First-principles data

Calculations on RuAl₁₂ in Im-3 with PBEsol yield a near-Fermi-level density of states (DOS, window half-width ≈ 0.4 eV) of 0.289 states/eV per atom.

With PBEsol, we obtain for Zr2ScRhCu2Al3 in Amm2 a Zr₃RhCu₂Al₃–Sc₃RhCu₂Al₃ mixing energy (P-62m endmembers as reference) of 5.494 meV atom⁻¹.

With HSE06, we obtain for Y₈CuSe₇ in I4/mmm a near-Fermi-level density of states (DOS, window half-width ≈ 0.4 eV) of 0.388 states/eV per atom.

With WC, we obtain for As substituting for S (4-fold site) in YCuS2 in Pnma (1 in 16) (remark: doubtful: it includes the strain energy of another functional's geometry) a substitution energy E_sub of 3.0 eV.

Calculations on a substitutional Bi impurity at the Se site in stannite Ag₂CdSnSe₄ (site fraction 1/20) with AM05 (remark: doubtful: it includes the strain energy of another functional's geometry) yield a substitution energy E_sub of 1.5 eV.

Calculations on the (001) surface of CuIn2Sb2 in P21/c (8.4 Å film) with r2SCAN+D4+SOC (remark: doubtful: it includes the strain energy of another functional's geometry) yield a surface energy γ of 0.5 J/m^2.

With r2SCAN, we obtain for a neutral P vacancy (next to 2 Mo, 1 P and 2 W) in W2Mo2P5As3 in Cm (36-atom cell) a near-Fermi-level density of states (DOS, window half-width ≈ 0.4 eV) of 0.336 states/eV per atom.

Calculations on V₅W₂Cr (100) in I4/mmm (4.2-Å-thick slab) with r2SCAN yield an E_vac − EF of 4.7 eV.

Calculations on a substitutional S impurity at the F site (3-fold site) in LiSr₃Be₃B₃O₉F₄ in R3m (site fraction 1/8) with MS2 yield a M_tot per cell of 1 μB and a maximum spin magnetic moment on a single atom of 0.396 μB.

Calculations on MgNbRuNi in F-43m with r2SCAN yield a lattice parameter a of 6.157 Å, a crystal density of 7.884 g/cm^3, a mean nearest-neighbour distance of 2.666 Å and a mean bond length at the Ru site for 8-fold coordination of 2.666 Å.

Calculations on ordered Ba₀.₅Sr₀.₅Cl₂ in R-3m with rMS-RPBEl yield an electron effective mass of 0.99 m_0.

Calculations on Ba2SrIn2As3P in Cm with MACE-MPA-0+D3(BJ) (machine-learned potential) yield a shear modulus (VRH average) of 21.57 GPa, a VRH Young's modulus of 55.37 GPa, a highest Γ-point phonon frequency of the simulation cell of 227.5 cm⁻¹, a Ba₂SrIn₂As₄–Ba₂SrIn₂P₄ mixing energy (C2/m endmembers as reference) of 6.434 meV atom⁻¹, a Poisson's ratio (Voigt–Reuss–Hill average) of 0.283 and a vL (polycrystal) of 3.646 km/s.